First-principles data

r2SCAN predicts that PRu₂W (No. 123) has a Vzz(P) of -0.83 ×10²¹ V/m² and an EFG asymmetry (P) of 0.00.